Computed values

KMoO3(IO3) [P21/c] | r²SCAN | energy separation ΔE to the next valence band: 0.00 eV
C20H36N2O4 [P-1, #2] | r2SCAN+rVV10 | energy separation ΔE to the next valence band: 0.01 eV
AuRb2HCl6 [I4/mmm, #139] | r2SCAN+rVV10 | energy separation ΔE to the next valence band: 0.11 eV
InO2H [Pmn21, #31] | r²SCAN | energy separation ΔE to the next valence band: 0.02 eV